We ran r²SCAN ΔSCF on r²SCAN+rVV10 geometries on a C atom (bonded to 3 H and Al) of intact adsorbed AlMe3 on bare NiSi(010), in the setting Pnma, whose b is the shortest axis (coverage 0.89 per nm²) (remark: its lab check passed, but had no case like this; the thin slab distorts; the surface is metastable, as it has a lower form; at best metastable, as a reacted form is lower) and found that its binding energy E_b of the carbon 1s level with respect to the Fermi energy after calibration to one experimental line is 283.39 eV. We ran LAK on r²SCAN geometries on Al-doped SiGe (F-43m, 6.25% of Ge sites substituted, 1.5×10²¹ cm⁻³) (neutral dopants arranged periodically in an ordered alloy, fixed undoped r2SCAN cell, without spin-orbit interaction) (remark: not checked against measurements) and found that its conduction valley offset ΔE_L from the band edge (undoped host) is 0.450 eV and its L-valley energy relative to the conduction band edge (doped minus undoped) is 0.068 eV. We ran DD-r²SCAN on a C interstitial defect (Cᵢ) in α-quartz silicon dioxide (spin magnetic moments of 1 and 0 μB in charge states -1 and -2, respectively) (remark: such values missed their lab check) and found that its Franck–Condon energy E_FC in final charge state -1, from the ground-state geometry of initial charge state -2 is 1.40 eV, its dimensionless Huang–Rhys coupling constant S for the defect relaxing in charge state -1 from its charge -2 geometry is 25, its ħΩ (charge -1, -1/-2 configuration coordinate) is 48 meV, its Franck–Condon energy E_FC in final charge state -2, from the ground-state geometry of initial charge state -1 is 1.44 eV, its dimensionless Huang–Rhys coupling constant S for the defect relaxing in charge state -2 from its charge -1 geometry is 24 and its ħΩ (charge -2, -1/-2 configuration coordinate) is 53 meV. We ran HSE06 (relaxed in HSE06) on F on O's site in amorphous In-Ga-Zn oxide (In:Ga:Zn = 3:2:1) (at an O site originally bonded to Ga at 1.85 Å, Ga at 1.97 Å, In at 2.25 Å, In at 2.63 Å, Fermi level at the conduction band minimum, against ½F2 and ½O2) (remark: a learned potential made the glass; not checked against measurements; one site in one model) and found that its formation energy at charge -1 is 0.70 eV. When tetragonal PbTiO₃ with Mn replacing Ti at the 180° domain wall on (100) (strained to match SrTiO₃ in a and b, defect carrying charge 0 at (0.5, 0.5, 0.5) in units of the non-polar parent's lattice vectors, sheet density of one defect per 65 Å² of wall, wall translated with a flat profile) is calculated with LDA on r²SCAN+rVV10 geometries (remark: not checked against measurements; may not be converged with the cell's length), the migration barrier for the domain-wall step through the defect, easier direction is 0.411 eV, the activation energy of the single wall step that crosses the defect, taken in the harder direction is 0.411 eV, the overall DW propagation barrier across the defect site (easier direction) is 0.471 eV, the overall energy barrier for the domain wall to pass the defect, harder direction is 0.473 eV and the barrier to domain-wall motion in the defect-free reference, same wall area is 0.360 eV. When LaAuGe (P6₃mc) (crystal structure from r2SCAN) is calculated with r²SCAN + SOC, the product of bulk resistivity and electron mean free path for current along a, with constant mean free path is 62.5 ×10⁻¹⁶ Ω m², the ρ₀λ product along c (constant mean free path approximation) is 163 ×10⁻¹⁶ Ω m² and the ratio λ/⟨σ⟩ of mean free path to direction-averaged conductivity (constant λ) is 78.7 ×10⁻¹⁶ Ω m². We ran r2SCAN on the Σ13 (31-40)[0001] symmetric tilt grain boundary in hcp Zr (remark: not checked against measurements) and found that its Griffith work of fracture of the perfect crystal on the boundary planes is 3.62 J m⁻². We ran r²SCAN+rVV10 on a free-standing (010) slab of monoclinic (P21/c) ZrO₂ with 12 cation layers (uncovered surfaces) (remark: not checked against measurements) and found that its surface energy (mean of both faces) is 1.62 J m⁻², its energy measured from that of the bulk P21/c monoclinic structure is 226.4 meV per cation and its absolute value of the vacuum-level discontinuity across the film is 0.00 eV. We ran B3LYP-D4/C-PCM on the first transition state in the aqueous oxidation of the Si-H bond of SiH2(GeH3)-H (a cluster model of SiGe) by H2O2 (3 further explicit waters, etchant at 1 mol/L, multistep oxidation; at this point: Si-O forms and 2 H transfers) and found that its Si-H bond distance (bond to the leaving group) is 1.542 angstrom, its magnitude of the imaginary wavenumber is 309 cm-1, its forming Si–O bond distance is 2.068 angstrom and its forming bond–leaving group bond angle is 177 deg. When an Os substitutional on Ga (OsGa) in InGaZnO₄ (IGZO) (P2/m) (ordered cations, spin moment of 1 μB in the +2 charge state and 0 μB in the +1 charge state) is calculated with HISS (remark: the spin is unsure; such values missed their lab check), the Franck–Condon energy E_FC in final charge state +2, from the ground-state geometry of initial charge state +1 is 1.02 eV, the dimensionless Huang–Rhys coupling constant S for the defect relaxing in charge state +2 from its charge +1 geometry is 22, the ħΩ (charge +2, +2/+1 configuration coordinate) is 40 meV, the Franck–Condon energy E_FC in final charge state +1, from the ground-state geometry of initial charge state +2 is 1.03 eV, the dimensionless Huang–Rhys coupling constant S for the defect relaxing in charge state +1 from its charge +2 geometry is 23 and the ħΩ (charge +1, +2/+1 configuration coordinate) is 40 meV. When a C atom (bonded to 2 O at 1.37 to 1.39 Å and 2 Si at 1.90 to 1.92 Å; bonded to the added O; 0.5 Å into the 4H-SiC from the interface at the C face (000-1) of 4H-SiC) at interstitial O (charge 0; 0.5 Å into the 4H-SiC from the interface at the C face (000-1) of 4H-SiC) in a stack of nitrided SiO2 on the polar faces of 4H-SiC is calculated with r²SCAN ΔSCF on HSE06 geometries (remark: atoms' shifts narrowly missed their lab check; one small model of the interface; a lower structure may be missing), the C 1s core-level shift relative to the same atom in the defect-free structure is 1.55 eV. We ran RPBE ΔSCF on r²SCAN+rVV10 geometries on a Mo atom (in Cl3MoO; bonded to O and 3 Cl, and to 2 Ir of the surface) of reacted MoOCl4 (split into Cl3MoO (on Ir) and Cl (on Ir)) on clean (111) surface of iridium (adsorption density 0.98 nm⁻²) (remark: its lab check passed, but had no case like this; its calibration, in a metal, may not carry over; other products may be lower; less sure for a transition metal in a compound) and found that its binding energy E_b of the molybdenum 3d5/2 level with respect to the Fermi energy after calibration to one experimental line is 229.19 eV. When single hydrogen atom at an oxygen vacancy site in amorphous In-Ga-Zn oxide, cation ratio In:Ga:Zn = 1:3:2 (at E_F = E_CBM, against ½O₂ and ½H₂) is calculated with HSE06 (remark: a learned potential made the glass; not checked against measurements), the SD of E_form over sites (charge state +1) is 0.47 eV. We ran r²SCAN-D4//PBE0-D3(BJ) on the gas-phase reaction AlH2(Me-amd) → AlH + HMe-amd (HMe-amd: N,N'-dimethylacetamidine, Me-amd: N,N'-dimethylacetamidinate) (remark: not checked against measurements) and found that its ΔH_rxn at 298 K is 331.6 kJ/mol. When Si (Fd-3m) doped with 0.781 at.% substitutional Al (3.9×10²⁰ cm⁻³) (periodic neutral impurities, r2SCAN lattice of the undoped host, spin-orbit coupling neglected) is calculated with HSE06 on r²SCAN geometries (remark: not checked against measurements), the hole Fermi energy E_v − E_F of the undoped host at equal hole density in the rigid-band approximation is 0.162 eV and the rigid-band DOS at E_F of the host at the same p-type carrier concentration is 3.7e+21 per eV per cm³. When Al(CH3CH(CH2)CH3)2F adsorbed on Al-terminated Al3Ti(110) is calculated with rev-vdW-DF2 (remark: this method missed its lab check on binding energies; some starts fell apart, so it may be short-lived), the harmonic Gibbs free energy of adsorption at 10 Pa and 200 °C is -0.13 eV, the harmonic Gibbs free energy of adsorption at 10 Pa and 300 °C is 0.17 eV and the harmonic Gibbs free energy of adsorption at 10 Pa and 400 °C is 0.46 eV. We ran PBEsol ΔSCF on r²SCAN+rVV10 geometries on a C atom (in C2F3O2; bonded to 3 F and C) of reacted CF3COOH (split into C2F3O2 (on Hf) and H (on O)) on monoclinic HfO₂(1̄11) hydroxylated to 2.3 bridged and 2.3 terminal OH groups/nm² (adsorption density 0.76 nm⁻²) (remark: not checked against measurements; other products may be lower) and found that its BE(C 1s) − BE(C 1s, C bonded to 3 F and C in CF₃COOH gas) is -1.47 eV. We ran ωB97M-V/C-PCM//B3LYP-D4 on the aqueous cleavage of the Ge-O bond of GeCl3-OGeH3 (a cluster model of GeO2) by HF (3 further explicit waters, etchant at 1 mol/L, associative path) (remark: this method missed its lab check) and found that its Δ‡G at 25 °C (greatest increase from the reactants or any preceding local minimum) is 47.8 kJ/mol and its decadic logarithm of the Eyring–Polanyi rate per bond in s⁻¹ at 25 °C with etchant at 1 mol dm⁻³ is 4.4. We ran ωB97M-V/C-PCM//B3LYP-D4 on the aqueous cleavage of the Ge-Si bond of Ge(SiH3)(OH)2-SiH3 (a cluster model of SiGe) by HF with acetic acid (3 further explicit waters, etchant at 1 mol/L, its parts already together, associative path) (remark: this method missed its lab check) and found that its G_rel of the reactant complex (RC) at 25 °C, with the infinitely separated reactants set to zero is 34.7 kJ/mol, its Gibbs free energy of the first transition state (Ge-F bond formation and 2 H transfers) relative to the separated reactants at 25 °C is 80.3 kJ/mol, its free energy ΔG of the reaction intermediate referenced to infinitely separated reactants (adduct, 25 °C) is 49.4 kJ/mol, its ΔG_TS2 (Ge-Si breaking + H transfer, T = 25 °C, relative to the free reactants) is 154.0 kJ/mol and its product-complex free energy at 25 °C, referenced to the free reactants is -16.7 kJ/mol. We ran optB88-vdW//rev-vdW-DF2 on the surface dissociation step NH₂* + * → NH* + H* on Al/Ni-terminated NiAl(110) (remark: the same calculation in rev-vdW-DF2 missed its lab check) and found that its activation barrier relative to the adsorbed reactant is 1.03 eV. When the gas-phase dissociative ionization e⁻ + GeH2(SMe2) → GeH2⁺ (as loosely held pieces) + Me2S + 2 e⁻ is calculated with B2GP-PLYP-D3(BJ)//ωB97X-D3(BJ) (remark: not checked against measurements), the thermochemical onset at 0 K is 9.77 eV. We ran HSE06 on O-vacancy-assisted migration of O-site Cl in ZrSiO₄ (zirconium orthosilicate) (I4₁/amd) (path: the lowest for long-range travel, charge +3) (remark: not checked against measurements) and found that its minimum eigenvalue of ΔP_ij = P_ij(saddle) − ⟨P_ij(ground state)⟩, averaged over orientations, P being the elastic dipole tensor (positive for expansion) is -8.6 eV, its second-largest eigenvalue of the migration dipole tensor P_sad − ⟨P_gs⟩, ground state averaged over its orientations, positive sign for dilation is 9.5 eV and its highest principal value of the activation elastic dipole tensor (saddle point minus orientation-averaged ground state, positive for expansion) is 17.7 eV. We ran DD-PBE0 on HSE06 geometries on a vacancy of O next to a vacancy of O in cubic Y2O3 (Ia-3) (charge -1, spin 1/2, about C2 symmetry, nucleus: O with 4 Y at 2.22 to 2.30 Å, 4.54 Å from the atom with the most spin, mean of 2 alike) and found that its isotropic hyperfine parameter a for ¹⁷O is -6.51 MHz, its uniaxial hyperfine constant b of the oxygen-17 nucleus (A∥ = a + 2b) is -1.53 MHz, its ¹⁷O C_Q is -1.02 MHz and its spin-up minus spin-down electron count in the atom's Voronoi cell is 0.032 electrons. When ZrBr (zirconium monobromide) (R3̄m) (crystal structure from r2SCAN) is calculated with LAK (remark: without dispersion, so weakly bound layers or chains may lie too far apart; its Fermi surface is small, so slight doping could change this greatly; it has a gap, or nearly one, in some functional, so may be no metal), the product of bulk resistivity and electron mean free path for current along a, with constant mean free path is 273 ×10⁻¹⁶ Ω m², the ρ₀λ product along c (constant mean free path approximation) is 12400 ×10⁻¹⁶ Ω m² and the ratio λ/⟨σ⟩ of mean free path to direction-averaged conductivity (constant λ) is 405 ×10⁻¹⁶ Ω m².